| Compound | Case | Theory | Remark | Core-level Ga 2p3/2 binding energy (from the vacuum level of the adsorbate-free surface, calibrated to one measured line) [eV] |
|---|---|---|---|---|
| pristine GaAs (110) facet | surface Ga atom (bonded to 3 As, and to N of the adsorbate; 0.1 Å below the adsorbate-free surface's top heavy atom; one of 2 alike) beside the adsorbed product of the step Ti(NMe2)4 → Ti(NMe2)3* + NMe2*, surface coverage 0.74 nm⁻² | PBEsol ΔSCF on r2SCAN+rVV10 geometries | its lab check passed, but had no case like this; its calibration, in a metal, may not carry over; the product may have lower forms | 1121.44 |
| pristine In₀.₅Ga₀.₅As (110) facet | surface Ga atom (bonded to 3 As, and to Cl of the adsorbate; 0.7 Å below the adsorbate-free surface's top heavy atom) beside intact adsorbed Cl2, surface coverage 0.69 nm⁻² | HSE06 ΔSCF on r2SCAN+rVV10 geometries | its lab check passed, but had no case like this; the alloy is an ordered stand-in; its calibration, in a metal, may not carry over; at best metastable, as a reacted form is lower | 1122.11 |
| bare GaN(10-10) | surface Ga atom (bonded to 3 N, and to Cl of the adsorbate; level with the adsorbate-free surface's top heavy atom) beside reacted AlCl3 (split into AlCl2 (on Ga and N) and Cl (on Ga)), coverage 1.01 per nm² | HSE06 ΔSCF on r2SCAN+rVV10 geometries | its lab check passed, but had no case like this; its calibration, in a metal, may not carry over; other products may be lower | 1122.12 |
| β-Ga₂O₃ (010) surface without adsorbates | surface Ga atom (bonded to 4 O; 0.7 Å below the adsorbate-free surface's top heavy atom) beside reacted H2 (split into H (on Ga) and H (on O)), surface coverage 0.73 nm⁻² | PBEsol ΔSCF on r2SCAN+rVV10 geometries | its lab check passed, but had no case like this; the surface is metastable, as it has a lower form; its calibration, in a metal, may not carry over; other products may be lower | 1123.81 |